HSE06-D3(BJ)//r2SCAN+rVV10 with a CCSD(T) cluster correction gives the etch step (*O)3Si(OH) + H2O(g) → (*O)2Si(OH)2 + *OH (H2O breaking the Si-O back bond, with a neighbouring group of the surface as the proton's relay) on amorphous SiO2 with 4.1 OH per nm² (at the Si that starts bonded to O at 1.59, O at 1.62, O at 1.64 and O at 1.65 Å, whose 1.65 Å bond breaks, 1.45 nm² cell) (remark: r2SCAN+rVV10 missed its lab check on barriers; a higher saddle may lie on the way; one patch of a glass that a learned potential made; one site of one small amorphous model; the surface is metastable, as it has a lower form) a forward barrier from the adsorbed state of 1.74 eV, an E(TS) − E(separated reactants) of 1.11 eV and a reverse activation barrier of 1.76 eV.
r2SCAN+rVV10 gives the etch step (*Si)2(*SiH)SiH + NH3(g) → (*Si)2SiH(NH2) + *SiH2 (NH3 breaking the Si-Si dimer bond) on dimer-reconstructed Si(100)-(2×1) surface with each dimer atom capped by one H (surface unit cell of 1.18 nm²) (remark: this method missed its lab check on barriers) an activation energy E_a, referenced to the adsorbed state of 0.99 eV, an energy of the transition state relative to the isolated reactants of 0.77 eV, a reverse activation barrier, E_a,rev of 1.12 eV and a largest cumulative energy rise between any state and a later one on the reaction pathway of 0.99 eV.
r2SCAN+rVV10 gives the etch step *MoI3 + *I → MoI4(g) (the Mo is an adatom, and takes I from the terrace) on Mo(110) + 3.6 I nm⁻² (terrace) (surface unit cell of 1.12 nm²) (remark: not checked against measurements) an activation energy of 0.22 eV and a reverse barrier from the adsorbed products of 0.27 eV.
rev-vdW-DF2//r2SCAN+rVV10 gives the reaction C2H3O2* + H2O → AcOH + OH* at a full inhibitor layer of acetic acid (bound by AcOH → C2H3O2* + ½ H2; 7.6 per nm²) on bare Ru(0001) (1.57 nm² cell) (remark: r2SCAN+rVV10 missed its lab check on layers' densities and losses; includes a rearrangement of the surface) an activation energy E_a referenced to the adsorbed state of 1.24 eV.
rev-vdW-DF2//r2SCAN+rVV10 predicts that the ligand transfer F* + Zn(C2H5)2 → C2H5* + ZnF(C2H5), which hands C2H5 to a top Hf atom (originally bonded to 5 F and 1 O) on amorphous HfO2 with 6.7 F per nm² (1.19 nm² cell) (remark: r2SCAN+rVV10 missed its lab check on barriers; a higher saddle may lie on the way; one patch of a glass that a learned potential made; the barrier may be largely the molecule's release from another site; the surface is metastable, as it has a lower form) has an activation energy E_a, referenced to the adsorbed state of 1.18 eV, an energy of the transition state relative to the isolated reactants of 0.38 eV, a reverse barrier from the adsorbed products of 0.27 eV and a largest cumulative energy rise from any state to a later one on the reaction and desorption pathway of 1.81 eV.
RPBE//r2SCAN+rVV10 predicts that the reaction OH* + N2H4 → NHNH2* + H2O (surface group's replacement) on a-InGaZnO₄ surface with an areal OH density of 6.9 × 10¹⁴ cm⁻² (1.16 nm² surface cell) (remark: not checked against measurements; a higher saddle may lie on the way; one patch of a glass that a learned potential made; the barrier may be largely the molecule's release from another site) has a forward barrier from the adsorbed state of 0.87 eV, a ΔE‡ relative to separated reactants of 0.69 eV, a reverse barrier from the adsorbed products of 0.78 eV and an overall barrier E_b (biggest climb from any state to a downstream state, up to and including desorption) of 0.87 eV.
rev-vdW-DF2//r2SCAN+rVV10 gives the etch step (*N)2(*NH)Si(OH) + HF(g) → (*N)2SiF(OH)···*NH2 (HF adding across the Si-N back bond (to *NH)) on β-Si3N4(0001) with 6.0 OH and 6.0 NH per nm² (1.50 nm² cell) (remark: r2SCAN+rVV10 missed its lab check on barriers; the surface is metastable, as it has a lower form) a forward barrier from the adsorbed state of 1.06 eV, an E(TS) − E(separated reactants) of 0.53 eV and an activation barrier in the backward direction from an intermediate of 0.20 eV.
r2SCAN+rVV10 gives the reaction AsH3(g) + H* → AsH2* + H2(g) (exchange with a surface group; the two bonds swap partners) at a surface Ge atom on H-terminated Ge(110) (surface cell area 1.36 nm²) (remark: not checked against measurements) an E_a (relative to the adsorbed state) of 1.88 eV, an apparent activation energy (TS relative to the separated reactants) of 1.73 eV, a reverse barrier from the adsorbed products of 2.25 eV and a max(E_j − E_i) over all states i and later states j of the reaction path, including the desorbed state of 1.88 eV.
optB88-vdW//r2SCAN+rVV10 gives the reaction SiH2Cl2 → SiH2Cl* + Cl* on unpassivated, adsorbate-free p(2x2) Si₀.₅Ge₀.₅(100) with buckled surface dimers (1.22 nm² surface unit cell) (remark: r2SCAN+rVV10 missed its lab check on barriers; a lower path may exist; a lower, reacted state exists; one random arrangement of the alloy) an activation energy E_a referenced to the adsorbed state of 0.25 eV.
RPBE//r2SCAN+rVV10 predicts that the reaction SiMe3Cl → C3H8ClSi* + H* (by C-H scission, with the H going to the surface's N; SiMe3Cl = chlorotrimethylsilane) on bare TiN(100) (1.16 nm² cell) (remark: r2SCAN+rVV10 missed its lab check on barriers; its electronic state is in doubt) has an activation energy E_a referenced to the adsorbed state of 1.31 eV and an apparent barrier (transition state vs. separated reactants) of 1.68 eV.
ωB97M-V//r2SCAN+rVV10 gives the reaction O-H* + Ru(chd)(CO)3 → O-Ru(CO)3(chd·H)* (Ru(chd)(CO)3 = tricarbonyl(1,3-cyclohexadiene)ruthenium) on amorphous Al₂O₃ film surface with an areal OH density of 7.2/nm² (1.11 nm² surface unit cell) (remark: r2SCAN+rVV10 missed its lab check on barriers; a lower path may exist; one patch of a glass that a learned potential made; the slab has a lower form) an activation energy E_a referenced to the adsorbed state of 1.96 eV and an apparent barrier (transition state vs. separated reactants) of 1.00 eV.
rev-vdW-DF2//r2SCAN+rVV10 gives the reaction Si-H* + SiMe3(NMe2) → Si-SiMe3* + HNMe2 (SiMe3(NMe2) = (dimethylamino)trimethylsilane) on (0001)-oriented 4H-SiC whose topmost Si atoms each carry one chemisorbed H (0.98 nm² surface unit cell) (remark: r2SCAN+rVV10 missed its lab check on barriers; on the hexagonally stacked one of this polytype's two terraces) an activation energy E_a referenced to the adsorbed state of 2.62 eV and an apparent barrier (transition state vs. separated reactants) of 2.20 eV.
HSE06-D3(BJ)//r2SCAN+rVV10 gives the etch step *Al + *OH + HF(g) → *Al-F + H2O(g) (HF turning OH into H2O) on AlN(101̄0) with each topmost Al capped by one OH and each topmost N by one H (0.93 nm² supercell) (remark: not checked against measurements; the surface is metastable, as it has a lower form) a forward barrier from the adsorbed state of 0.37 eV, an E(TS) − E(separated reactants) of -0.36 eV, a reverse barrier from the adsorbed products of 0.36 eV and a max(E_later − E_earlier) over all pairs of states on the reaction pathway, desorption included of 0.37 eV.
PBE0-D3(BJ) on r2SCAN+rVV10 geometries gives the reaction Ti-O + H2 → Ti-H + H-O of one molecule with one Ti-O bond in vitreous TiO₂ (at the bond with the lowest TS energy found) (remark: barely checked against measurements; a learned potential made the glass; probably about 0.2 eV too low, to judge by coupled cluster on molecules; the search is unsure in glasses with a metal; reducing the cations instead may be far more favourable; the attacked bond doesn't fully break; includes the molecule's move from another atom, where it may react more easily) an E_act with respect to the molecule's most favorable state next to the bond of 0.48 eV.
rev-vdW-DF2//r2SCAN+rVV10 gives the ligand transfer F* + SiCl(CH3)3 → Cl* + SiF(CH3)3, which hands Cl to a top Zn atom (originally bonded to 4 F and 1 O) on surface-fluorinated wurtzite ZnO(101̄0), θ(F) = 11.9 nm⁻² (surface unit cell of 1.34 nm²) (remark: r2SCAN+rVV10 missed its lab check on barriers; the surface is metastable, as it has a lower form) an activation energy E_a, referenced to the adsorbed state of 0.65 eV, an energy of the transition state relative to the isolated reactants of 0.15 eV, a reverse barrier from the adsorbed products of 1.04 eV and a largest cumulative energy rise from any state to a later one on the reaction and desorption pathway of 0.65 eV.
rev-vdW-DF2 on r2SCAN+rVV10 geometries predicts that the reaction Si-O + H2 → Si-H + H-O of one molecule with one Si-O bond in OSG network (SiCOH) of composition Si₂₇C₁₈O₄₅H₅₄ with 1.5 silicon atoms per CH3 group (at the bond with the lowest TS energy found) (remark: barely checked against measurements; the glass is a bond-switching model; probably about 0.2 eV too low, to judge by coupled cluster on molecules) has an E_act with respect to the molecule's most favorable state next to the bond of 2.28 eV.
r2SCAN+rVV10 predicts that the etch step HF(g) → F (on 1 Al) + H (on 1 Al and 2 Ru) (HF breaking its H-F bond) on bare RuAl(110) (1.00 nm² cell) (remark: not checked against measurements; r2SCAN+rVV10's magnetism here may be an artefact) has an activation energy E_a, referenced to the adsorbed state of 0.25 eV, an energy of the transition state relative to the isolated reactants of -0.10 eV and a reverse activation barrier, E_a,rev of 1.72 eV.
HSE06-D3(BJ)//r2SCAN+rVV10 gives the reaction In(CH3)3(g) → In(CH3)2* + CH3* (dissociative adsorption; In(CH3)2 goes to the N atom and CH3 to the Ga atom) at two bonded surface atoms (bare Ga and bare N) on clean GaN(112̄0) surface (surface cell area 1.14 nm²) (remark: r2SCAN+rVV10 missed its lab check on barriers; a lower path may exist) an E_a (relative to the adsorbed state) of 0.33 eV, an apparent activation energy (TS relative to the separated reactants) of -1.72 eV and a barrier for the reverse reaction of 0.58 eV.